First-principles data

GGA-PBEsol gives Co₄Ni₂Pt₃Cu (Cm, no. 8) a magnetization M of 0.93 μB per atom. LDA predicts that VPtSSe₃ (Cm, no. 8) has a magnetization M of 0.14 μB per atom. PBEsol+SOC predicts that UPt (R-3m) has a magnetization M of 0.02 μB per atom. Experiment gives UPt (phase not stated) a saturation moment per atom of 0.225 μB (polycrystal, 4.2 K, sample dependent, 0.4 to 0.5). r²SCAN+rVV10 gives Zr₂TiVTe₈ (C2/m, no. 12) a magnetization M of 0.12 μB per atom. GGA-PBEsol gives a (11-20)-oriented surface of Li₂NbVSe₄ (P-6m2, no. 187) (8.6 Å thin film) (remark: doubtful) a magnetization M of 0.00 μB per atom. GGA-PBEsol gives the (110) surface of inverse Heusler Mn2FeAl (F-43m) (6.0 Å film) (remark: doubtful) a magnetization M of 0.50 μB per atom. HSE gives a (11-20)-oriented surface of Co₃PdNi₂ (P3m1, no. 156) (5.1 Å thin film) a magnetization M of 1.40 μB per atom. GGA-PBEsol gives the (0001) surface of La3Co3Bi (P63/m) (4.2 Å film) a magnetization M of 0.00 μB per atom. PBEsol+SOC gives a (001)-oriented surface of NaCl-type NpAs (8.6 Å thin film) a magnetization M of 1.67 μB per atom. GGA-PBEsol predicts that a (100)-oriented surface of MgMnCu₂S₄ (I-42m, no. 121) (5.3 Å thin film) has a magnetization M of 0.38 μB per atom. r²SCAN predicts that a (11-20)-oriented surface of RuCo₂Ni₂Al₅ (Cm, no. 8) (6.1 Å thin film) has a magnetization M of 0.24 μB per atom. GGA-PBEsol gives MnFe₂ZnN (P4/mmm, no. 123) a magnetization M of 0.76 μB per atom. GGA-PBEsol gives a (10-11)-oriented surface of RuCo₆ (R-3, no. 148) (8.3 Å thin film) a magnetization M of 1.42 μB per atom. r²SCAN gives Rh₃Co₃Ru₂ (P2/m, no. 10) a magnetization M of 1.19 μB per atom. vdW-DF-C09 predicts that Ca₂LaFe₃O₉ (P-3m1, no. 164) has a magnetization M of 0.64 μB per atom. HSE12s gives orthorhombic GdAlO₃ a magnetization M of 1.40 μB per atom.